DFT results

The recoil ejection of NH from the surface of initially bare β-Si3N4(10-10), then modified (added HF: 0.8 per nm²) (COM kick to NH along the outward normal, E_recoil = 9.198 eV, 2 N-Si bonds to slab, group's N at depth 2.06 Å from topmost atom, A_cell = 1.32 nm², T = 0 K, one run) was studied in r2SCAN molecular dynamics, where its normal translational energy of NH at t = 91.62 fs equals 0.45 eV.